Calculated properties

PBEsol ΔSCF on r2SCAN+rVV10 geometries predicts that a surface O atom (bonded to Ti, and to Hf of the adsorbate; 0.2 Å below the adsorbate-free surface's top heavy atom) beside the adsorbed product of the step O-H* + HfCl4 → O-HfCl3* + HCl on hydroxylated anatase TiO2(001), with 4.7 terminal OH per nm² (coverage 0.78 per nm²) (remark: its lab check passed, but had no case like this; the real surface's full reconstruction is left out; the product may have lower forms) has an O 1s binding energy (referenced to the vacuum level of the adsorbate-free surface, calibrated to one measured line) of 535.73 eV and an O 1s chemical shift referenced to the substrate's own O 1s line of 0.05 eV.